{"compound": "monoclinic YbV31C31H", "space_group": "C2/m", "method": "r²SCAN", "mean atomic volume [Å^3/atom]": 9.0}
{"compound": "orthorhombic Sr2FeAlO5", "space_group": "Ima2", "method": "r²SCAN+U", "mean atomic volume [Å^3/atom]": 13.1}
{"compound": "hexagonal InAs3O9", "space_group": "P-6c2", "method": "r²SCAN", "mean atomic volume [Å^3/atom]": 17.1}
{"compound": "Ti4Ga2C3", "space_group": "P-3m1", "method": "r²SCAN", "mean atomic volume [Å^3/atom]": 12.6}
{"compound": "monoclinic Th2CoGe2", "space_group": "C2/m", "method": "r²SCAN", "mean atomic volume [Å^3/atom]": 22.5}
{"compound": "trigonal Hf4H", "space_group": "P3m1", "method": "r²SCAN", "mean atomic volume [Å^3/atom]": 18.5}
{"compound": "cubic LiMg26Se26At", "space_group": "F-43m", "method": "HSEsol", "mean atomic volume [Å^3/atom]": 26.1}
{"compound": "triclinic BiTa7V7ReO40", "space_group": "P1", "method": "r²SCANh", "mean atomic volume [Å^3/atom]": 16.1}